Simulation summary

V_Sn⁰ in η-AuSn4 [Ccce, orthorhombic] (tin-rich environment) was studied in DFT-r2SCAN, where its formation energy before geometry optimization equals 0.63 eV. the (31-1) C6H8MnO4 surface [C2/c, monoclinic] (terminated by H (out of HCO), with O (out of H2O), H, H (out of HC), C (out of HC), 2 H (out of H2O), C, H, CO (out of HCO) and MnHC2 beneath, from the bulk band edges) was studied in DFT-HSE06, where its ionisation energy equals 6.7 eV. Within r2SCAN+rVV10 with HSE06 band edges, In on Rb's site in Cs2RbInP2 [Ibam] is found to have a (1+/2+) charge transition level above the VBM of 0.36 eV, a (1+/2+) charge transition level below the CBM of 1.20 eV, a (0/1+) charge transition level above the VBM of 0.44 eV and a donor ionization energy (0/1+) of 1.11 eV. Sb as a dilute alloying solute in TaSiAs [P4/nmm, tetragonal] was studied in DFT-r2SCAN (remark: it replaces As), where its E_sol at the solubility limit equals 0.51 eV and its volume change ΔV equals 6.4 Å³ per solute atom. Zn on Ga's site in beta-Ga2Se3 [Cc] (site 4a at 0 0.09 0) was studied in r2SCAN with HSE06 band edges (remark: further charges may be stable), where its ZPL of the conduction-band-to-defect transition (initial charge state 0) equals 1.58 eV, its lattice reorganization energy λ (e⁻ capture, initial q = 0) equals 0.23 eV, its mean energy of the phonons coupled to electron capture by a center of charge 0 equals 27 meV, its lower-bound Huang-Rhys factor for capture of an electron by the defect with charge 0 equals 8.6, its classical activation energy for non-radiative electron capture by a centre of charge 0 equals 1.97 eV and its free-to-bound emission peak (radiative electron capture, initial q = 0) equals 1.35 eV. Within r2SCAN+rVV10 with HSE06 band edges, Li_Sr in Sr2GaSiP [P21/m, monoclinic] (2e position (0.18, 0.25, 0.4), grown under conditions most conducive to this defect) is found to have a formation energy (EF = Eg/2) of 1.74 eV. Within DFT-r2SCAN, the (10-10) YPtSn surface [P-62m, hexagonal] (Y-terminated, with Pt beneath) is found to have a surface energy of 1.4 J/m2. Within DFT-HSE06, the Be_i-As_N complex in wurtzite gallium(III) nitride (remark: the host may rearrange around As_N–Be_i(0)) is found to have a net spin magnetic moment ms at defect charge 0 of 0 μ_B. Within r2SCAN+rVV10, Ba6Pd2Ga [Fmmm] is found to have a cell volume per atom of 40 Å³ per atom. Within DFT-r2SCAN, LuCoC [P42/mmc, tetragonal] is found to have a formation energy from the elements of -0.4 eV atom⁻¹. Within DFT-r2SCAN, the (0001) GaAlO2 surface [R-3m, rhombohedral] (terminated by a half layer of Ga, with O beneath) is found to have a surface energy of 0.8 J/m2. A random substitutional alloy of Zn0.133Pb0.867Te [Fm-3m, cubic] was studied in r2SCAN+rVV10, where its energy of mixing equals 11.6 meV per atom, its ΔH_mix/[x(1 − x)] equals 0.201 eV per shared site, its ρ equals 7.86 g/cc and its departure of the cell volume from Vegard's law (positive if larger) equals 2.6 %.